Computed values

Pnnm OsSb2(010) on P63/mmc MoTe2(0001), fit 2 by r2SCAN+rVV10 with HSE06 band edges => valence band lineup (film measured from the substrate) -0.207 eV, conduction band lineup (film measured from the substrate) -0.530 eV
amorphous Al0.5La0.5O0.91N0.39 on GaN by dielectric-dependent PBE0 (remark: a learned potential made the glass) => theoretical band gap of the dielectric 4.23 eV
orthorhombic Sr3P4 (010) on a tetragonal SnO2 (101) substrate by r2SCAN+rVV10 with HSE06 band edges => valence band lineup (film measured from the substrate) 3.03 eV, conduction band lineup (film measured from the substrate) 1.67 eV
monolayer MgBr2 stacked on monolayer HfSe2 by HSE06 with r2SCAN's spin-orbit shift => theoretical band gap E_g of the bottom layer 1.13 eV, theoretical band gap E_g of the top layer 5.90 eV
orthorhombic ScSi (111)/fcc Cu (110) stack, lattice match 3 by r2SCAN+rVV10 => W_sep 2.65 J/m², shortest distance across the interface 2.26 Å, contact potential V_c -0.386 eV
LaScO3/PbZrxSn1−xO3 (x = 0.75) heterojunction, (001) orientation, at the in-plane lattice constant of PrScO3 by a dielectric-dependent hybrid with spin–orbit coupling => valence band lineup (first layer measured from the second layer) -0.550 eV, theoretical band gap E_g of the first layer 6.18 eV, theoretical band gap E_g of the second layer 3.03 eV
trigonal BaMg2P2 (0001) on a trigonal MgAl2C2 (0001) substrate, lattice match 2 by r2SCAN+rVV10 with HSE06 band edges => valence band lineup (film measured from the substrate) -0.547 eV, conduction band lineup (film measured from the substrate) -1.32 eV
Cmce Bi2TeO6(010) on Fm-3m SrO(100) by r2SCAN+rVV10 with HSE06 band edges => valence band lineup (film measured from the substrate) 0.216 eV, conduction band lineup (film measured from the substrate) -1.59 eV
half-Heusler YPtSb (110) covered by body-centered tetragonal In (110), lattice match 3 by r2SCAN+rVV10 with HSE06 band edges (remark: this method failed a lab check: a barrier's change between two metals on one substrate) => Schottky barrier to the conduction band 0.682 eV, Schottky barrier to the valence band -0.0397 eV
TiO2 (101) [I4_1/amd] covered by orthorhombic Mo2C (010) by r2SCAN+rVV10 with HSE06 band edges (remark: this method failed a lab check: a barrier's change between two metals on one substrate) => Schottky barrier to the conduction band 0.216 eV, Schottky barrier to the valence band 3.38 eV
cubic BaMoO3 (111)/hexagonal MoSe2 (0001) stack by r2SCAN+rVV10 => shortest distance across the interface 2.55 Å, dipole-induced potential shift at the interface -0.372 eV
monolayer PtSeS stacked on monolayer SnSb2Te4 by r2SCAN+rVV10 with HSE06 band edges (remark: this method failed a lab check: barrier for holes) => valence band lineup (bottom layer measured from the top layer) 1.36 eV
cubic Cu3Au (111)/α-Pt2Si (101) stack by r2SCAN+rVV10 => W_sep 2.58 J/m², shortest distance across the interface 2.47 Å, contact potential V_c -0.0989 eV
tetragonal Ba2Nb5O9 (001)/hexagonal Ru (10-10) stack by r2SCAN+rVV10 => W_sep 2.79 J/m², shortest distance across the interface 2.19 Å, contact potential V_c -1.81 eV
cubic CoAl (110)/hexagonal Tm (0001) stack by r2SCAN+rVV10 => W_sep 3.56 J/m², shortest distance across the interface 2.59 Å, contact potential V_c 1.58 eV
tetragonal TaO2 (100)/trigonal ZrSe2 (0001) stack by r2SCAN+rVV10 (remark: this method failed a lab check: work of separation) => W_sep 0.272 J/m²